r²SCAN+rVV10 gives the reaction Ru(dmbd)(CO)3 → Ru(dmbd)(CO)2* + CO* (Ru(dmbd)(CO)3 = tricarbonyl(2,3-dimethylbutadiene)ruthenium) at a full inhibitor layer of acetylacetone (enol) (bound by Hacac → C5H7O2* + ½ H2; 2.5 per nm²) on bare Ru(0001) (1.57 nm² cell) (remark: the inhibitors move aside, over an unknown barrier) a shorter reacting Ru-C distance at the transition state of 1.99 angstrom, a max of the two reacting Ru-C distances at the TS of 2.58 angstrom and a reacting Ru–Ru distance in the transition state of 2.82 angstrom. r²SCAN+rVV10 predicts that the reaction Ru(tmm)(CO)3 → Ru(tmm)(CO)2* + CO* (Ru(tmm)(CO)3 = tricarbonyl(trimethylenemethane)ruthenium) at a full inhibitor layer of pyridine (bound by pyridine → C5H4N* + ½ H2; 4.5 per nm²) on TiN (100), bare (1.78 nm² supercell) (remark: an unconfirmed saddle; its electronic state is in doubt) has a reacting Ru···C separation at the transition state of 3.04 angstrom and a reacting C···Ti separation at the transition state of 6.78 angstrom. r²SCAN+rVV10 predicts that the reaction Ru(tmm)(CO)3 → Ru(tmm)(CO)2* + CO* (Ru(tmm)(CO)3 = tricarbonyl(trimethylenemethane)ruthenium) at a full inhibitor layer of butanal (bound by butanal → C4H7O* + ½ H2; 4.0 per nm²), less one molecule per cell, on bare W(110) surface (1.48 nm² supercell) (remark: the inhibitors move aside, over an unknown barrier) has a reacting Ru···C separation at the transition state of 1.95 angstrom, a reacting Ru···W separation at the transition state of 2.65 angstrom and a reacting C···W separation at the transition state of 2.47 angstrom. r²SCAN+rVV10 gives the reaction Ru(tmm)(CO)3 → Ru(tmm)(CO)2* + CO* (Ru(tmm)(CO)3 = tricarbonyl(trimethylenemethane)ruthenium) at a full inhibitor layer of bis(dimethylamino)dimethylsilane (bound by SiMe2(NMe2)2 → SiC6H17N2* + ½ H2; 1.2 per nm²), less one molecule per cell, on bare Pt(111) surface (1.67 nm² supercell) a reacting Ru···C separation at the transition state of 2.72 angstrom, a reacting Ru···Pt separation at the transition state of 2.58 angstrom and a reacting C···Pt separation at the transition state of 1.86 angstrom. r²SCAN+rVV10 predicts that the reaction Ru(dmbd)(CO)3 → Ru(dmbd)(CO)2* + CO* (Ru(dmbd)(CO)3 = tricarbonyl(2,3-dimethylbutadiene)ruthenium) at a full inhibitor layer of acetylacetone (enol) (bound by Hacac → C5H7O2* + ½ H2; 2.7 per nm²) on bare Cu(111) (1.48 nm² cell) (remark: the inhibitors move aside, over an unknown barrier) has a reacting Ru···C separation at the transition state of 2.72 angstrom and a reacting C···Cu separation at the transition state of 3.33 angstrom.